Crystal	System	Method	Remark	Result
wurtzite Al₀.₇₅Sc₀.₂₅N doped with 8.33% B on the cation sites	no applied stress, one SQS realization with cell contents Al₃₂Sc₁₂B₄N₄₈, uniformly poled (one domain)	r2SCAN+rVV10	not checked against measurements	piezoelectric constant e33 2.25 C/m²; piezoelectric constant e31 -0.60 C/m²; piezoelectric constant e15 -0.26 C/m²; piezoelectric constant e31,f of a clamped film -1.73 C/m²
ZrO₂ in the polar orthorhombic Pca2_1 structure with Y replacing 3.12% and Ga replacing 3.12% of the cations, charge-balanced by vacancies on 1.56% of the O sites	mechanically free, single Zr₃₀YGaO₆₃ SQS, monodomain, long axis as 1, polarization as 3, sign of P taken from the fluorite reference	r2SCAN meta-GGA	not checked against measurements	piezoelectric constant e33 -1.18 C/m²; piezoelectric constant e31 -1.48 C/m²; piezoelectric constant e32 -1.65 C/m²; piezoelectric constant e15 -0.18 C/m²; piezoelectric constant e24 0.79 C/m²
wurtzite AlN doped with 8.33% Y on the cation sites, with the dopants aligned in continuous columns along the c axis	σ = 0, Al₄₄Y₄N₄₈ supercell, monodomain	r2SCAN meta-GGA	not checked against measurements	piezoelectric constant e33 1.48 C/m²; piezoelectric constant e31 -0.60 C/m²; piezoelectric constant e15 -0.36 C/m²; piezoelectric constant e31,f of a clamped film -1.04 C/m²
polar orthorhombic (Pca21) HfO₂ with Zn on 9.38% of the cation sites and compensating vacancies on 4.69% of the O sites	mechanically free, single Hf₂₉Zn₃O₆₁ SQS, monodomain, long axis as 1, polarization as 3, sign of P taken from the fluorite reference	DFT-LDA	not checked against measurements	piezoelectric constant e33 -1.08 C/m²; piezoelectric constant e31 -0.08 C/m²; piezoelectric constant e32 -1.02 C/m²; piezoelectric constant e15 0.27 C/m²; piezoelectric constant e24 0.83 C/m²
polar orthorhombic (Pca2_1) ZrO₂, Ge on 6.25% of cation sites, dopants filling adjacent cation planes in turn, planes normal to the polar phase's c axis	unstressed Zr₃₀Ge₂O₆₄ supercell, single-domain, long axis labelled 1, positive 3 along the polarization relative to the fluorite parent phase	r2SCAN+rVV10	not checked against measurements	piezoelectric constant e33 -1.83 C/m²; piezoelectric constant e31 -2.16 C/m²; piezoelectric constant e32 -3.14 C/m²; piezoelectric constant e15 -0.93 C/m²; piezoelectric constant e24 0.75 C/m²
wurtzite AlN co-doped with Mg (16.7% of cation sites) and Hf (16.7% of cation sites)	(0001) thin film under -3% biaxial strain, one quasirandom Al₃₂Mg₈Hf₈N₄₈ supercell, monodomain state	GGA-PBEsol	not checked against measurements	piezoelectric constant e33 1.53 C/m²; piezoelectric constant e31 -0.77 C/m²; piezoelectric constant e15 -0.55 C/m²; piezoelectric constant e31,f of a clamped film -1.41 C/m²
wurtzite AlN doped with 16.7% Y on the cation sites	(0001) thin film under 0% biaxial strain, one quasirandom Al₄₀Y₈N₄₈ supercell, monodomain state	r2SCAN meta-GGA	not checked against measurements	piezoelectric constant e33 1.74 C/m²; piezoelectric constant e31 -0.72 C/m²; piezoelectric constant e15 -0.38 C/m²; piezoelectric constant e31,f of a clamped film -1.41 C/m²
wurtzite Al0.75Sc0.25N with Hf on 4.17% of the cation sites and C on 4.17% of the anion sites	stress-free, one quasi-random Al34Sc12Hf2C2N46 cell, single domain	r2SCAN meta-GGA	not checked against measurements	piezoelectric constant e33 2.43 C/m²; piezoelectric constant e31 -0.73 C/m²; piezoelectric constant e15 -0.22 C/m²; piezoelectric constant e31,f of a clamped film -2.09 C/m²
wurtzite GaN doped with 33.3% La on the cation sites	(0001) thin film under -3% biaxial strain, one quasirandom Ga₃₂La₁₆N₄₈ supercell, monodomain state	DFT-LDA	not checked against measurements; functionals disagree widely	piezoelectric constant e33 -0.02 C/m²
wurtzite AlN doped with 16.7% Sc on the cation sites, with the dopants aligned in continuous columns along the c axis	σ = 0, Al₄₀Sc₈N₄₈ supercell, monodomain	r2SCAN+rVV10	-	piezoelectric constant e33 2.00 C/m²; piezoelectric constant e31 -0.69 C/m²; piezoelectric constant e15 -0.29 C/m²; piezoelectric constant e31,f of a clamped film -1.51 C/m²
wurtzite AlN doped with 8.33% Gd on the cation sites	(0001) thin film under +3% biaxial strain, one quasirandom Al₄₄Gd₄N₄₈ supercell, monodomain state	r2SCAN meta-GGA	not checked against measurements	piezoelectric constant e33 2.19 C/m²; piezoelectric constant e31 -0.45 C/m²; piezoelectric constant e15 -0.12 C/m²; piezoelectric constant e31,f of a clamped film -1.32 C/m²
polar orthorhombic (Pca21) ZrO₂ with Tb on 6.25% of the cation sites and compensating vacancies on 1.56% of the O sites	mechanically free, single Zr₃₀Tb₂O₆₃ SQS, monodomain, long axis as 1, polarization as 3, sign of P taken from the fluorite reference	GGA-PBEsol	not checked against measurements	piezoelectric constant e33 -1.15 C/m²; piezoelectric constant e31 -0.76 C/m²; piezoelectric constant e32 -1.53 C/m²; piezoelectric constant e15 -0.05 C/m²; piezoelectric constant e24 0.86 C/m²
wurtzite AlN co-doped with Be (16.7% of cation sites) and Ti (16.7% of cation sites)	no applied stress, one SQS realization with cell contents Al₃₂Be₈Ti₈N₄₈, uniformly poled (one domain)	r2SCAN meta-GGA	not checked against measurements	piezoelectric constant e33 2.21 C/m²; piezoelectric constant e31 -0.42 C/m²; piezoelectric constant e15 -0.07 C/m²; piezoelectric constant e31,f of a clamped film -1.42 C/m²
wurtzite GaN co-doped with Mg (16.7% of cation sites) and Si (16.7% of cation sites)	no applied stress, one SQS realization with cell contents Ga₃₂Mg₈Si₈N₄₈, uniformly poled (one domain)	GGA-PBEsol	not checked against measurements	piezoelectric constant e33 0.90 C/m²; piezoelectric constant e31 -0.45 C/m²; piezoelectric constant e15 -0.30 C/m²; piezoelectric constant e31,f of a clamped film -0.70 C/m²
polar o-ZrO₂ co-doped on the cation sublattice with Sc (6.25%) and Nb (6.25%)	mechanically free, single Zr₂₈Sc₂Nb₂O₆₄ SQS, monodomain, long axis as 1, polarization as 3, sign of P taken from the fluorite reference	r2SCAN meta-GGA	not checked against measurements	piezoelectric constant e33 -1.52 C/m²; piezoelectric constant e31 -2.27 C/m²; piezoelectric constant e32 -1.99 C/m²; piezoelectric constant e15 -0.36 C/m²; piezoelectric constant e24 0.76 C/m²
wurtzite GaN with Be on 4.17% of the cation sites and O on 4.17% of the anion sites	stress-free, one quasi-random Ga46Be2N46O2 cell, single domain	r2SCAN meta-GGA	not checked against measurements	piezoelectric constant e33 0.79 C/m²; piezoelectric constant e31 -0.28 C/m²; piezoelectric constant e15 -0.19 C/m²; piezoelectric constant e31,f of a clamped film -0.46 C/m²
polar orthorhombic (Pca21) Hf₀.₅Zr₀.₅O₂ with Gd on 3.12% of the cation sites and F on 1.56% of the anion sites	mechanically free, single Zr₁₆Hf₁₅GdO₆₃F SQS, monodomain, long axis as 1, polarization as 3, sign of P taken from the fluorite reference	HSE06 hybrid DFT	not checked against measurements	piezoelectric constant e33 -1.34 C/m²; piezoelectric constant e31 -1.92 C/m²; piezoelectric constant e32 -1.58 C/m²; piezoelectric constant e15 -0.32 C/m²; piezoelectric constant e24 0.58 C/m²
polar orthorhombic (Pca21) HfO₂ with Sr on 3.12% of the cation sites and compensating vacancies on 1.56% of the O sites	(111) film, +3% biaxial strain, Hf₃₁SrO₆₃ SQS cell, single domain, axis 1 = long axis, axis 3 ∥ P (fluorite reference)	r2SCAN meta-GGA	not checked against measurements; functionals disagree widely	piezoelectric constant e33 -2.96 C/m²
o-HfO₂:Ce (Pca2₁, 6.25% of cations) with the dopants filling successive neighbouring cation planes stacked along [010]	unstressed Hf₃₀Ce₂O₆₄ supercell, single-domain, long axis labelled 1, positive 3 along the polarization relative to the fluorite parent phase	r2SCAN+rVV10	not checked against measurements	piezoelectric constant e33 -1.57 C/m²; piezoelectric constant e31 -1.57 C/m²; piezoelectric constant e32 -1.49 C/m²; piezoelectric constant e15 -0.21 C/m²; piezoelectric constant e24 0.63 C/m²
polar orthorhombic (Pca21) ZrO₂ with Al on 6.25% of the cation sites and compensating vacancies on 1.56% of the O sites	(001) film, +2% biaxial strain, Zr₃₀Al₂O₆₃ SQS cell, single domain, axis 1 = long axis, axis 3 ∥ P (fluorite reference)	r2SCAN+rVV10	not checked against measurements; the polar phase is strongly distorted	piezoelectric constant e33 -1.63 C/m²; piezoelectric constant e31 -1.99 C/m²; piezoelectric constant e32 -1.74 C/m²; piezoelectric constant e15 -0.36 C/m²; piezoelectric constant e24 0.92 C/m²
HfO₂, polar orthorhombic phase (Pca21)	coherently strained (001) film, -3% biaxial, single ferroelectric domain, 1-axis long, 3-axis parallel to the fluorite-referenced polarization	DFT-LDA	not checked against measurements	piezoelectric constant e33 -0.62 C/m²; piezoelectric constant e31 -0.60 C/m²; piezoelectric constant e32 -1.54 C/m²; piezoelectric constant e15 0.07 C/m²; piezoelectric constant e24 0.91 C/m²
wurtzite AlN co-doped with Zn (8.33% of cation sites) and Si (8.33% of cation sites)	(0001) thin film under -2% biaxial strain, one quasirandom Al₄₀Zn₄Si₄N₄₈ supercell, monodomain state	GGA-PBEsol	not checked against measurements	piezoelectric constant e33 1.13 C/m²; piezoelectric constant e31 -0.74 C/m²; piezoelectric constant e15 -0.48 C/m²; piezoelectric constant e31,f of a clamped film -1.04 C/m²
orthorhombic Pca2_1 HfO₂:Y (6.25% of cation sites) with compensating vacancies on 1.56% and additional uncompensated vacancies on 3.12% of the O sites	mechanically free, single Hf₃₀Y₂O₆₁ SQS, monodomain, long axis as 1, polarization as 3, sign of P taken from the fluorite reference	DFT-LDA	not checked against measurements; an electronic state is unsure	piezoelectric constant e33 -1.57 C/m²; piezoelectric constant e31 -0.97 C/m²; piezoelectric constant e32 -1.20 C/m²; piezoelectric constant e15 -0.10 C/m²; piezoelectric constant e24 0.65 C/m²
wurtzite AlN with La on 8.33% of the cation sites	(0001) film at +2% biaxial strain, one quasi-random Al44La4N48 cell, single domain	GGA-PBEsol	not checked against measurements	piezoelectric constant e33 2.06 C/m²; piezoelectric constant e31 -0.54 C/m²; piezoelectric constant e15 -0.32 C/m²; piezoelectric constant e31,f of a clamped film -1.35 C/m²
polar orthorhombic (Pca21) HfO2 with Yb on 12.5% of the cation sites and compensating vacancies on 3.12% of the O sites	stress-free, one quasi-random Hf28Yb4O62 cell, single domain, axis 1 the long one and 3 along the polarization as counted from fluorite	DFT-LDA	not checked against measurements	piezoelectric constant e33 -0.74 C/m²; piezoelectric constant e31 0.39 C/m²; piezoelectric constant e32 -0.95 C/m²; piezoelectric constant e15 0.34 C/m²; piezoelectric constant e24 0.81 C/m²
polar orthorhombic (Pca21) Hf₀.₅Zr₀.₅O₂ with Y on 12.5% of the cation sites and compensating vacancies on 3.12% of the O sites	mechanically free, single Hf₁₄Zr₁₄Y₄O₆₂ SQS, monodomain, long axis as 1, polarization as 3, sign of P taken from the fluorite reference	GGA-PBEsol	not checked against measurements; functionals disagree widely	piezoelectric constant e33 -0.59 C/m²
polar o-ZrO₂ co-doped on the cation sublattice with Lu (12.5%) and Ta (12.5%)	mechanically free, single Zr₂₄Lu₄Ta₄O₆₄ SQS, monodomain, long axis as 1, polarization as 3, sign of P taken from the fluorite reference	HSE06 hybrid DFT	not checked against measurements	piezoelectric constant e33 -1.52 C/m²; piezoelectric constant e31 -2.44 C/m²; piezoelectric constant e32 -1.82 C/m²; piezoelectric constant e15 -0.39 C/m²; piezoelectric constant e24 0.63 C/m²
wurtzite AlN with B on 25% of the cation sites	stress-free, one quasi-random Al36B12N48 cell, single domain	GGA-PBEsol	not checked against measurements	piezoelectric constant e33 1.17 C/m²; piezoelectric constant e31 -0.80 C/m²; piezoelectric constant e15 -0.22 C/m²; piezoelectric constant e31,f of a clamped film -1.17 C/m²
wurtzite GaN doped with 12.5% B on the cation sites	no applied stress, one SQS realization with cell contents Ga₄₂B₆N₄₈, uniformly poled (one domain)	r2SCAN meta-GGA	not checked against measurements; functionals disagree widely	piezoelectric constant e33 0.04 C/m²
wurtzite AlN doped with 33.3% Ga on the cation sites	no applied stress, one SQS realization with cell contents Al₃₂Ga₁₆N₄₈, uniformly poled (one domain)	GGA-PBEsol	not checked against measurements	piezoelectric constant e33 1.23 C/m²; piezoelectric constant e31 -0.56 C/m²; piezoelectric constant e15 -0.35 C/m²; piezoelectric constant e31,f of a clamped film -0.89 C/m²
wurtzite Al0.67Sc0.33N with Mg on 4.17% of the cation sites and Ti on 4.17% of the cation sites	stress-free, one quasi-random Al28Sc16Ti2Mg2N48 cell, single domain	r2SCAN+rVV10	not checked against measurements	piezoelectric constant e33 2.72 C/m²; piezoelectric constant e31 -0.72 C/m²; piezoelectric constant e15 -0.22 C/m²; piezoelectric constant e31,f of a clamped film -2.67 C/m²
wurtzite Al0.75Sc0.25N with Mg on 12.5% of the cation sites and compensating vacancies on 4.17% of the N sites	stress-free, one quasi-random Al30Sc12Mg6N46 cell, single domain	GGA-PBEsol	not checked against measurements	piezoelectric constant e33 2.68 C/m²; piezoelectric constant e31 -0.66 C/m²; piezoelectric constant e15 -0.23 C/m²; piezoelectric constant e31,f of a clamped film -2.52 C/m²